Calculated properties

Q: What does WC give for BaSrCl2Br2 in P4mm (remark: doubtful: it includes the strain energy of another functional's geometry)?
A: The excess enthalpy over a mechanical mixture of P4/nmm SrClBr and P4/nmm BaClBr is 6.716 meV atom⁻¹.